Calculated properties

Task: estimate the r²SCAN result for the CsCl-type RuAl Σ3 (112)[11̄0] symmetric tilt boundary with Cl replacing Ru (with 1.15 solute atoms per square nanometre).
Answer: shortest Cl–Ru interatomic distance 2.42 Å, shortest Cl–Al interatomic distance 2.43 Å, net Bader charge of the Cl solute atom -0.85 e and grain boundary expansion relative to the clean boundary, measured along the boundary normal 0.04 Å